When MoWC (#14) is calculated with DFT (r2SCAN), the tungsten 5d density of states at the Fermi energy per eV per tungsten atom is 0.58, the molybdenum 4d density of states at the Fermi energy per eV per molybdenum atom is 0.77 and the carbon 2p density of states at the Fermi energy per eV per carbon atom is 0.092. We ran DFT (r2SCAN) on RhAgF5 (#15) and found that its silver 4d density of states at the Fermi energy per eV per silver atom is 0.50, its rhodium 4d density of states at the Fermi energy per eV per rhodium atom is 0.98 and its fluorine 2p density of states at the Fermi energy per eV per fluorine atom is 0.13.